Simulation summary

OH/NH-terminated β-Si3N4(0001) with 6.0 OH nm⁻² and 6.0 NH nm⁻², surface N atom (bonded to 2 H and 2 Si; donating 2 H bonds to O; 1.3 Å below the adsorbate-free surface's top heavy atom) beside intact adsorbed AlCl3, coverage 0.67 per nm² / PBEsol ΔSCF on r2SCAN+rVV10 geometries (remark: its lab check passed, but had no case like this; the surface is metastable, as it has a lower form; a bond of the surface opens) / E_B(N 1s) (adsorbate-free surface E_vac = 0, calibrated to one experimental line) 405.50 eV / N 1s binding energy shift relative to the substrate peak 2.59 eV
hydroxylated monoclinic HfO2(-111), with 2.3 terminal OH and 2.3 bridging OH per nm², N atom (in C9H16HfN2; bonded to 2 C and Hf, and to Hf of the surface; N-C 1.38 to 1.47 Å, N-Hf 2.30 Å, N-surface Hf 2.37 Å) of the adsorbed product of the step O-Hf(C5H5)(NMe2)2* + O → O-Hf(C5H5)(NMe2)(NMeCH2)* + OH (earlier: HfCp(NMe2)3 binds at O-H and loses NMe2 as HNMe2), coverage 0.76 per nm² / r2SCAN ΔSCF on r2SCAN+rVV10 geometries (remark: its lab check passed, but had no case like this; the product may have lower forms) / E_B(N 1s) (adsorbate-free surface E_vac = 0, calibrated to one experimental line) 403.55 eV
AlN(10-10), with one NH2 on each top Al and one H on each top N, surface N atom (bonded to 3 H and Al; donating an H bond to N, donating an H bond to O; 0.1 Å above the adsorbate-free surface's top heavy atom) beside reacted acetic acid (split into C2H3O2 (with no bond to the surface) and H (on N)), coverage 1.08 per nm² / r2SCAN ΔSCF on r2SCAN+rVV10 geometries (remark: its lab check passed, but had no case like this; other products may be lower) / E_B(N 1s) (adsorbate-free surface E_vac = 0, calibrated to one experimental line) 403.87 eV / N 1s binding energy shift relative to the substrate peak 3.00 eV / ΔBE_initial(N 1s) vs. substrate peak 1.67 eV / N 1s final-state shift vs. the substrate line 1.33 eV
amorphous SiO2 with 4.1 Si-CH3 groups/nm², N atom (bonded to O and Si of the surface) of adsorbed atomic N, coverage 0.69 per nm² / r2SCAN ΔSCF on r2SCAN+rVV10 geometries (remark: its lab check passed, but had no case like this; one small patch, and a learned potential made the glass; at best metastable, as a reacted form is lower; a bond of the surface opens; less sure, as electrons probably drifted into a level that the hole pulls down; about the mean of a spin-split line) / E_B(N 1s) (adsorbate-free surface E_vac = 0, calibrated to one experimental line) 404.56 eV